Calculated properties

Task: estimate the r2SCAN meta-GGA result for CoFe$_{2}$LuC (space group P4/mmm) (at the lattice parameters of ScFe$_{2}$CoC) (remark: doubtful: a control may not isolate what it is meant to, or may not be quite as described).
Answer: C$_{44}$ -89.54 GPa and largest local magnetic moment (spin contribution) 2.121 μ_B

Q: What does EAM (force field) give for Ag$_{5}$Ti$_{2}$ (space group I4/mmm) (-0.75% uniaxial deformation along [100])?
A: The V/N is 17.4 A^3/atom.

Task: estimate the HSE12s result for VTe (space group Cmcm) (-1% equibiaxial strain in (001)).
Answer: computed band gap 0.72 eV

Q: What does DFT (PBEsol) give for SnGeSi4N8 (space group I-4) (remark: without LO-TO splitting)?
A: The top zone-centre optical mode is 950 cm^-1.